Crystal	Symmetry	System	Theory	Remark	Result
BaReF6(11-20) slab	R-3m	d_slab = 11.2 Å	r2SCAN	-	magnetic moment 0.38 μB per atom
ZnGaAlSe3Te	P1	neutral Se vacancy (site 1 of 3), 35-atom cell	DD-PBE0+SOC	-	calculated widest gap near the Fermi level 2.402 eV; calculated gap between filled and empty levels 2.402 eV
BaCaZnAs2	Cmc21	-	PBEsol	-	formation energy -0.99 eV per atom
Li2Cu2TiS4	I-42m	-	r²SCAN+rVV10	-	hole mass (harmonic mean over directions) 0.909 m_e
LaIrZn	-	(11-20) slab, approx. thickness 11 Å, Co instead of the outermost Ir	HSE06	-	calculated band gap 0.00 eV
Ba2NiF6(10-10) slab	P-3m1	d_slab = 9.9 Å	r²SCAN+rVV10	-	magnetic moment 0.22 μB per atom
AgGaTe2	P21/c	(100) surface, 7.6 Å film	HISS+SOC	-	ionization energy 5.49 eV
Pt4Pd5Zn(110) slab	Pmmm	d_slab = 4.5 Å	PBEsol	-	work function 5.42 eV
Pb8S5Se3	P-1	neutral Se-on-Pb antisite (site 4 of 4), 32-atom cell	HSE06	-	calculated widest gap near the Fermi level 0.731 eV; calculated gap between filled and empty levels 0.731 eV
NbV4In	F-43m	neutral Nb vacancy, 24-atom cell	r2SCAN	-	density of states within about 0.4 eV of the Fermi level 1.078 states/eV per atom
Rh3PtAl4(110) slab	P4/mmm	d_slab = 6.2 Å	r²SCAN+SOC	doubtful: it includes the strain energy of another functional's geometry	surface energy 1.89 J/m²
Fe3Al2Ge	P63/mmc	-	LDA	doubtful: it includes the strain energy of another functional's geometry	formation energy -0.19 eV per atom
BaMgPtGe2(100) slab	I-4m2	d_slab = 8.8 Å	r2SCAN	-	mean distance to the nearest neighbour 2.709 Å; distance between the film's outermost nuclei 6.795 Å; shortest distance between two atoms 2.480 Å
Cu6Hf2ZrAs6	P-31m	-	PBEsol	-	formation energy -0.45 eV per atom
TlSe-type In0.5Ga0.5Te	-	substitutional Sb impurity at the In site (Sb_In), on 1 of 8 sublattice sites	optPBE-vdW	doubtful: it includes the strain energy of another functional's geometry	substitution energy 1.62 eV
InGa3Se3S	-	neutral Se vacancy (next to 1 Ga and 2 In) in a sheet, 32-atom cell, from the pure elements	r2SCAN	-	formation energy 1.98 eV